| crystal | space group | theory | result |
|---|---|---|---|
| K3Pa2UN6 | C2/m | r²SCAN | energy above the convex hull 0.0 meV atom⁻¹; cohesive energy E_c 5.48 eV atom⁻¹; ρ_calc 7.05 g/cm³; formation energy with SOC -1.383 eV atom⁻¹ |
| RbKPS4 | P2_1/m, no. 11 | r²SCAN+rVV10 | computed bandgap energy 0.00 eV |
| AuZr2S4 | Fd-3m | r²SCAN | V/N 21.7 Å³/atom |
| CaGaAl | P4/nmm, no. 129 | r²SCAN | nearest-neighbour bond length d(Ga–Al) 2.69 angstrom; nearest-neighbour bond length d(Ca–Ga) 3.10 angstrom |
| YRhGe | Pnma | r²SCAN | ⟨V_Bader⟩(Y) 15.0 Å^3; ⟨V_Bader⟩(Rh) 21.7 Å^3; ⟨V_Bader⟩(Ge) 19.5 Å^3 |
| Ni2RuPt3 | Cmmm, no. 65 | r²SCAN | E_form -0.05 eV atom⁻¹ |
| Pd2ZnAl4 | P4/mmm, no. 123 | r²SCAN | nearest-neighbour bond length d(Pd–Al) 2.53 angstrom; nearest-neighbour bond length d(Zn–Al) 2.69 angstrom |
| VRu2Be | P4/mmm, no. 123 | r²SCAN | bare Drude plasma energy 5.34 eV; minimum unscreened ħω_p over polarizations 4.04 eV; position of the lowest plasmon resonance 14.64 eV; solar absorptance α_s (opaque) 39 %; daylight transmittance of a 10 nm film 10 %; spectral width of the indefinite-permittivity range 0.00 eV |
| RbCaZrF7 | Cmcm, no. 63 | r²SCAN | V/N 16.4 Å³/atom |
| Sr3Ge2As4 | P2_1/c, no. 14 | r²SCAN+SOC | energy separation of the spin-split valence bands 0.00 meV; k-linear spin-splitting coefficient of the valence band 0.00 eV Å; energy separation of the spin-split conduction bands 0.00 meV; SOC-induced spin-splitting parameter α (conduction band) 0.00 eV Å |
| Hf4C2Bi | R-3m, no. 166 | r²SCAN | imaginary dielectric function ε_2 (interband only) at 3 eV 8.3; imaginary dielectric function ε_2 (interband only) at 5 eV 8.6 |
| Ba2RhIn | Amm2, no. 38 | r²SCAN | V/N 36.3 Å³/atom |
| C22H16N2O12 | P-1 | r²SCAN+rVV10 | average partial charge on carbon by Bader partitioning 0.56 e; average partial charge on hydrogen by Bader partitioning 0.33 e; average partial charge on oxygen by Bader partitioning -1.25 e; average partial charge on nitrogen by Bader partitioning -1.36 e |
| CaLa2ZrO6 | R-3, no. 148 | r²SCAN shifted to the HSE06 gap | n(E ⊥ c) at 589 nm 2.05; n (E ∥ c, λ = 589 nm) 1.99 |
| Ti3Ni2IrGa3 | P-62m, no. 189 | r²SCAN | worst-axis resistivity scaling figure of merit ρ_0 × λ 82.2 ×10⁻¹⁶ Ω m²; current spin polarization 16 % |
| (NH4)2PtCl6 | Fm-3m, no. 225 | r²SCAN+rVV10 | energy offset between the first and second valence bands 0.00 eV |
| La3P | Pnma, no. 62 | r²SCAN+rVV10 | ⟨V_Bader⟩(La) 29.5 Å^3; ⟨V_Bader⟩(P) 28.7 Å^3 |
| Ti2Cr3Si | P6_3/mmc, no. 194 | r²SCAN | bare Drude plasma energy 3.71 eV; minimum unscreened ħω_p over polarizations 3.64 eV; position of the lowest plasmon resonance 20.17 eV; −ε′/ε″ (633 nm) 0.03; solar absorptance α_s (opaque) 37 %; daylight transmittance of a 10 nm film 14 % |
| CsLiCeO3 | Cmcm | HSE06 | computed bandgap energy 4.21 eV |
| Pb2FeIrO8 | Cmmm, no. 65 | r²SCAN | nearest-neighbour bond length d(Ir–O) 1.92 angstrom; nearest-neighbour bond length d(Fe–O) 1.93 angstrom; nearest-neighbour bond length d(Pb–O) 2.15 angstrom |
| Zr2RhSi | Amm2 | r²SCAN | CIELAB lightness L* 80; color coordinate a* -2; yellowness (b*) 6; C*_ab 7 |
| CaRhAs | I4_1md, no. 109 | r²SCAN | N(E_F) 0.51 per eV per atom |
| MgZn2Ga | P4/mmm, no. 123 | r²SCAN | Drude plasma frequency 9.95 eV; RMS Fermi velocity 14.4 ×10⁵ m/s; product of resistivity and mean free path 7.39 ×10⁻¹⁶ Ω m²; lowest plasma frequency ω_p 9.77 eV; maximum plasma frequency 10.29 eV; resistivity × MFP along the best axis 6.90 ×10⁻¹⁶ Ω m² |
| Y3GeTe2 | Immm, no. 71 | r²SCAN+rVV10 | imaginary dielectric function ε_2 (interband only) at 3 eV 7.8; imaginary dielectric function ε_2 (interband only) at 5 eV 8.5 |